Simulation summary

BiKTe (P-3m1)
functional: optB86b-vdW
magnetic moment per atom: 0.00 μB/atom

Cu8Pb3O16 (P-4)
functional: DFT-r2SCAN
magnetic moment per atom: 0.00 μB/atom

SrKSb (P4/nmm)
functional: r²SCAN+rVV10
magnetic moment per atom: 0.00 μB/atom

InSc3Se6 (Fdd2)
functional: r²SCAN+rVV10
magnetic moment per atom: 0.00 μB/atom